Computed values

formula; method; remark; E_diss at 0 K [eV]
gas-phase dissociation Si(tBu)Cl2⁻ → SiCl2⁻ + tBu; ωB97M-V//ωB97X-D3(BJ); not checked against measurements; 2.82